{"formula": "SiCl4 adsorbed on bare β-Si3N4(10-10)", "case": "coverage 0.76 per nm², intact", "xc": "RPA+rSE@PBEsol//r2SCAN+rVV10", "remark": "not checked against measurements; at best metastable, as a reacted form is lower in r2SCAN+rVV10", "adsorption energy (negative if bound) [eV]": -0.73}
{"formula": "NH₃ adsorbed on the clean m-ZrO₂(001) surface", "case": "molecular adsorption, coverage 0.93 nm⁻²", "xc": "RPBE-D3//r2SCAN+rVV10", "remark": "the surface is metastable, as it has a lower form", "adsorption energy (negative if bound) [eV]": -1.23}
{"formula": "Si₂Cl₆ on the Si-terminated (111) surface of NiSi₂", "xc": "rev-vdW-DF2", "remark": "this method missed its lab check", "adsorption energy (negative if bound) [eV]": -0.49, "formation energy (against HCl(g), SiH4(g) and H2(g)) [eV]": -5.24}
{"formula": "Hf(NMe2)4 adsorbed on hydroxylated monoclinic HfO2(001), with 7.6 bridging OH per nm²", "case": "molecular adsorption, coverage 0.95 nm⁻²", "xc": "r2SCAN+rVV10", "remark": "not checked against measurements; at best metastable, as a reacted form is lower in r2SCAN+rVV10", "adsorption energy (negative if bound) [eV]": -2.41}
{"formula": "GaMe3 adsorbed on Si(100)-(2×1), with one OH and one H on each dimer, and every OH on the same side of the row", "case": "molecular adsorption, coverage 0.85 nm⁻²", "xc": "rev-vdW-DF2//r2SCAN+rVV10", "remark": "not checked against measurements", "adsorption energy (negative if bound) [eV]": -0.75}
{"formula": "SiF2 adsorbed on Si-terminated PtSi(011) (axes b < a < c)", "xc": "rev-vdW-DF2", "remark": "this method missed its lab check", "adsorption energy (negative if bound) [eV]": -1.91, "formation energy (against HF(g), SiH4(g) and H2(g)) [eV]": -3.00}
{"formula": "HCOOH adsorbed on Mo(110) precovered with 10.7 F per nm²", "case": "1.12 nm² cell", "xc": "optB88-vdW//rev-vdW-DF2", "remark": "the same calculation in rev-vdW-DF2 missed its lab check on clean surfaces; the layer rearranges into a higher form than its reference, and a lower one may exist; the layer has a lower arrangement that the search missed", "adsorption energy (negative if bound) [eV]": -1.40, "change in adsorption energy from the clean surface (positive if weaker) [eV]": 0.32}
{"formula": "CH₂CHOH_ads on cobalt (0001)", "xc": "optB88-vdW//rev-vdW-DF2", "remark": "the same calculation in rev-vdW-DF2 missed its lab check", "adsorption energy (negative if bound) [eV]": -1.01, "formation energy (against CH4(g), H2O(g) and H2(g)) [eV]": 1.90}
{"formula": "AlH₂(acac)/Ru(0001)", "case": "acac: acetylacetonate", "xc": "RPBE//rev-vdW-DF2", "remark": "the same calculation in rev-vdW-DF2 missed its lab check", "adsorption energy (negative if bound) [eV]": -2.16, "formation energy (against Al(s), CH4(g), H2O(g) and H2(g)) [eV]": 3.02}
{"formula": "TiCp2Me2 adsorbed on hydroxylated α-Al2O3(0001), with 15.3 bridging OH per nm²", "case": "molecular adsorption, coverage 0.73 nm⁻²", "xc": "r2SCAN+rVV10", "remark": "not checked against measurements", "adsorption energy (negative if bound) [eV]": -0.86}
{"formula": "CF2 adsorbed on a free monolayer of h-BN", "case": "coverage 0.74 per nm², intact", "xc": "RPBE-D3//r2SCAN+rVV10", "remark": "not checked against measurements", "adsorption energy (negative if bound) [eV]": -0.12}
{"formula": "NH3 adsorbed on bare Ni(111)", "case": "coverage 1.20 per nm², intact", "xc": "vdW-DF2", "remark": "the same calculation in r2SCAN+rVV10 missed its lab check", "adsorption energy (negative if bound) [eV]": -0.73}
{"formula": "MoO₂Cl₂ adsorbate on a clean GaAs(110) substrate", "case": "molecular adsorption, coverage 0.74 nm⁻²", "xc": "r2SCAN+rVV10", "remark": "this method missed its lab check", "adsorption energy (negative if bound) [eV]": -1.44}
{"formula": "H₂S on the SrO-terminated, hydroxylated tetragonal SrTiO₃(001) surface (3.3 nm⁻² OH bridging two Sr atoms, 3.3 nm⁻² lattice OH)", "case": "molecular adsorption, coverage 0.83 nm⁻²", "xc": "RPBE-D3//r2SCAN+rVV10", "remark": "not checked against measurements; the real surface's reconstruction is left out; the surface is metastable, as it has a lower form; at best metastable, as a reacted form is lower in r2SCAN+rVV10", "adsorption energy (negative if bound) [eV]": -0.58}
{"formula": "Sc(MeCp)3 adsorbed on α-cristobalite SiO2(101) with 4.9 single silanols per nm²", "case": "molecular adsorption, coverage 0.61 nm⁻²", "xc": "RPBE-D3//r2SCAN+rVV10", "remark": "the same calculation in r2SCAN+rVV10 missed its lab check; partly dissociated, with a bond stretched by over 18%", "adsorption energy (negative if bound) [eV]": -0.97}
{"formula": "CHF₃ on the bare surface of amorphous InGaZnO₄", "case": "molecular adsorption, coverage 0.86 nm⁻²", "xc": "rev-vdW-DF2//r2SCAN+rVV10", "remark": "not checked against measurements; one small patch, and a learned potential made the glass", "adsorption energy (negative if bound) [eV]": -0.54}
{"formula": "RhH(PF3)4 adsorbed on Rh(111)", "xc": "optB88-vdW//rev-vdW-DF2", "remark": "the same calculation in rev-vdW-DF2 missed its lab check; an adsorbed state has a lower form, perhaps behind a barrier", "adsorption energy (negative if bound) [eV]": -1.32, "formation energy (against Rh(s), HF(g), PH3(g) and H2(g)) [eV]": -9.32}
{"formula": "atomic Cl adsorbed on Mo/N-terminated β-Mo2N(001)", "xc": "r2SCAN+rVV10//rev-vdW-DF2", "remark": "the same calculation in rev-vdW-DF2 missed its lab check", "adsorption energy (negative if bound) [eV]": -4.39, "formation energy (against HCl(g) and H2(g)) [eV]": -2.12}
{"formula": "SiH₃Cl on Si-terminated C54 TiSi₂(111) with a preadsorbed chlorine density of 10.3 × 10¹⁴ atoms/cm²", "case": "surface cell area 1.36 nm²", "xc": "optB88-vdW//rev-vdW-DF2", "remark": "the same calculation in rev-vdW-DF2 missed its lab check on clean surfaces; the surface itself rearranges; the layer rearranges into a lower form than its reference; the layer has a lower arrangement that the search missed; may include a further rebuilding of the surface", "adsorption energy (negative if bound) [eV]": -0.48}
{"formula": "MoCl₅ surface species on an MoSi₂(112) slab (tetragonal, Si-terminated)", "xc": "RPBE//rev-vdW-DF2", "remark": "the same calculation in rev-vdW-DF2 missed its lab check; some starts fell apart, so it may be short-lived", "adsorption energy (negative if bound) [eV]": -1.91, "formation energy (against Mo(s), HCl(g) and H2(g)) [eV]": -2.40}
{"formula": "PH₃ on Si₀.₅Ge₀.₅(100)-(2×1):H, one H on every dimer atom", "case": "molecular adsorption, coverage 0.82 nm⁻²", "xc": "RPA+rSE@PBEsol//r2SCAN+rVV10", "remark": "not checked against measurements; one random arrangement of the alloy", "adsorption energy (negative if bound) [eV]": -0.25}
{"formula": "tricarbonyl(1,3-cyclohexadiene)ruthenium adsorbed on W(110), with half a layer of O in threefold hollows (2×1)", "case": "molecular adsorption, coverage 0.88 nm⁻²", "xc": "rev-vdW-DF2", "remark": "not checked against measurements; a bond of the surface opens", "adsorption energy (negative if bound) [eV]": -2.20}
{"formula": "HfCp2Me2 adsorbed on TiN(111), with a full layer of O in the places of the next N, and H on one O in three", "case": "coverage 1.08 per nm², intact", "xc": "rev-vdW-DF2", "remark": "not checked against measurements; an idealized termination", "adsorption energy (negative if bound) [eV]": -0.86}
{"formula": "ZrCp(NMe2)3 adsorbed on chlorinated rutile TiO2(110), with 2.6 terminal Cl and 2.6 bridging Cl per nm²", "case": "molecular adsorption, coverage 0.87 nm⁻²", "xc": "rev-vdW-DF2//r2SCAN+rVV10", "remark": "not checked against measurements; its spin isn't that in which it was relaxed; the program warned about an electronic state; the gap nearly closes, so it's sensitive to the cell and method; depends on the slab's thickness", "adsorption energy (negative if bound) [eV]": -1.22}
{"formula": "EtSH adsorbed on Ir(111), with a quarter layer of O in fcc hollows (2×2)", "case": "coverage 0.98 per nm², intact", "xc": "r2SCAN+rVV10", "remark": "not checked against measurements", "adsorption energy (negative if bound) [eV]": -1.87}
{"formula": "HCHO adsorbed on Al/Ir-terminated IrAl(110)", "xc": "optB88-vdW//rev-vdW-DF2", "remark": "the same calculation in rev-vdW-DF2 missed its lab check", "adsorption energy (negative if bound) [eV]": -1.34, "formation energy (against CH4(g), H2O(g) and H2(g)) [eV]": 0.92}
{"formula": "Ta(NMe2)5 adsorbed on a free monolayer of MoS2", "case": "molecular adsorption, coverage 0.72 nm⁻²", "xc": "r2SCAN+rVV10", "remark": "not checked against measurements", "adsorption energy (negative if bound) [eV]": -0.81}
{"formula": "NH3 adsorbed on fluorinated bixbyite Y2O3(111), with 9.3 F per nm²", "case": "coverage 0.52 per nm², intact", "xc": "RPBE-D3//r2SCAN+rVV10", "remark": "not checked against measurements; one of several forms of this termination", "adsorption energy (negative if bound) [eV]": -0.85}
{"formula": "atomic O adsorbate on a free-standing single layer of WS₂", "case": "adsorbate surface density 0.72 × 10¹⁸ m⁻²", "xc": "rev-vdW-DF2//r2SCAN+rVV10", "remark": "not checked against measurements", "adsorption energy (negative if bound) [eV]": -3.49, "adsorption energy (against half a free O2 molecule) [eV]": -0.41}
{"formula": "hexafluoroacetylacetone (enol) adsorbed on Ge(100)-(2×1), with one H on each dimer atom", "case": "molecular adsorption, coverage 0.78 nm⁻²", "xc": "HSE06-D3//r2SCAN+rVV10", "remark": "not checked against measurements", "adsorption energy (negative if bound) [eV]": -0.40}
{"formula": "SiH4 adsorbed on bare cubic TaN(100), distorted", "case": "coverage 0.65 per nm², intact", "xc": "RPBE", "remark": "the same calculation in r2SCAN+rVV10 missed its lab check; distant slab atoms move, so it may depend on the cell's size; the thin slab distorts; the surface is metastable, as it has a lower form; at best metastable, as a reacted form is lower in r2SCAN+rVV10", "adsorption energy (negative if bound) [eV]": -0.26}
{"formula": "TiCpCl3 adsorbed on Al-terminated Al3Ti(110)", "xc": "rev-vdW-DF2", "remark": "this method missed its lab check", "adsorption energy (negative if bound) [eV]": -0.92, "formation energy (against Ti(s), CH4(g), HCl(g) and H2(g)) [eV]": 0.22}